Computed values

DFT-PBEsol run on rock-salt SiC (space group Fm-3m, cubic) finished: average DOS within approximately ±0.2 eV of the Fermi level = 0.144 states/eV per atom, relative energy vs. the sphalerite-type polymorph = 659.7 meV per atom
r2SCAN+rVV10 run on ordered Ta0.5Nb0.5C (space group R-3m, rhombohedral) (remark: doubtful: it includes the strain energy of another functional's geometry) finished: E_f = -0.72 eV/atom
PET-OMat-S+D3(BJ) (machine-learned potential) run on Ta2O5 (space group Cmmm), +1% biaxial strain in the (001) plane, other dimensions held finished: strain-induced change in total energy = 4.890 meV per atom, direction-averaged in-plane stress σip (positive for tension) = 5.445 GPa
DFT-PBE run on MoTe2, two-dimensional crystal, uniaxial ε = +2.4% along the shortest lattice translation finished: lowest optical phonon frequency at Γ (imaginary shown as negative) = 108.4 cm-1